First-principles data

compound	system	functional	remark	energy relative to the polar Pca21 phase [meV per formula unit]
La-doped m-ZrO2 (P21/c, 12.5% cation substitution, charge-compensating vacancies at 3.12% of O sites, dopants sequentially filling neighboring cation planes normal to the polar-phase b axis)	no applied stress or strain, modeled with a Zr28La4O62 cell	r2SCAN+rVV10	not checked against measurements	-4.1
tetragonal polymorph of HfO2 (P42/nmc) with 6.25% of its cation sites taken by La and 3.12% by W	cell and ions relaxed to zero stress, single Hf29La2WO64 SQS cell	HSE06 on r2SCAN+rVV10 geometries	the same calculation in r2SCAN+rVV10 missed its lab check; the tetragonal cell is distorted, and is tetragonal only on average	32.5
tetragonal polymorph of Hf0.5Zr0.5O2 (P42/nmc) with 6.25% of its cation sites taken by Al and 6.25% by Ta	cell and ions relaxed to zero stress, single Hf14Zr14Al2Ta2O64 SQS cell	PBEsol	the same calculation in r2SCAN+rVV10 missed its lab check; the tetragonal cell is distorted, and is tetragonal only on average	17.7
monoclinic (P21/c) Hf0.5Zr0.5O2 with La on 12.5% and Ti on 6.25% of cation sites and compensating vacancies on 3.12% of O sites	cell and ions relaxed to zero stress, single Hf13Zr13La4Ti2O62 SQS cell	r2SCAN+rVV10	not checked against measurements	-1.6
antipolar orthorhombic HfO2 (space group Pbca) in which aluminum and cerium substitute for 12.5% and 6.25% of the cations, respectively, and 3.12% of the oxygen sites are left empty to compensate	cell and ions relaxed to zero stress, single Hf26Al4Ce2O62 SQS cell	HSE06 on r2SCAN+rVV10 geometries	not checked against measurements	-1.0
monoclinic (P21/c) ZrO2 with Al on 6.25% and Sc on 6.25% of cation sites and compensating vacancies on 3.12% of O sites	cell and ions relaxed to zero stress, single Zr28Al2Sc2O62 SQS cell	HSE06 on r2SCAN+rVV10 geometries	not checked against measurements; a more distorted form of the stress-free polar phase is lower	-63.1
HfO2 in the orthorhombic Pbcn structure with 12.5% Al and 12.5% Ta substitution on the cation sublattice	cell and ions relaxed to zero stress, single Hf24Al4Ta4O64 SQS cell	PBEsol	not checked against measurements	-8.3
antipolar orthorhombic (Pbca) Hf0.5Zr0.5O2 with Yb on 12.5% of the cation sites and compensating vacancies on 3.12% of the O sites	stress-free, one quasi-random Hf14Zr14Yb4O62 cell	HSE06 on r2SCAN+rVV10 geometries	not checked against measurements	0.4
beryllium-doped tetragonal HfO2 (space group P42/nmc) with Be on 6.25% of its cation sites and compensating vacancies on 3.12% of its O sites	cell and ions relaxed to zero stress, single Hf30Be2O62 SQS cell	LDA	the same calculation in r2SCAN+rVV10 missed its lab check; the tetragonal cell is distorted, and is tetragonal only on average	-24.8
antipolar Pbca phase of HfO2 with Lu substituted on 12.5% of the cation sites and 3.12% of the O sites vacant for charge compensation	cell and ions relaxed to zero stress, single Hf28Lu4O62 SQS cell	r2SCAN+rVV10	not checked against measurements	-6.0
antipolar orthorhombic (Pbca) Hf0.5Zr0.5O2 co-doped with 6.25 cat.% Lu and 6.25 cat.% Ta	cell and ions relaxed to zero stress, single Hf14Zr14Lu2Ta2O64 SQS cell	r2SCAN+rVV10	not checked against measurements	-17.0
tetragonal (P42/nmc) Hf0.5Zr0.5O2 with Al on 6.25% of the cation sites, compensating vacancies on 1.56% of the O sites and uncompensated vacancies on 1.56% of the O sites	stress-free, one quasi-random Hf15Zr15Al2O62 cell	r²SCAN	the same calculation in r2SCAN+rVV10 missed its lab check; the tetragonal cell has distorted in this method	22.3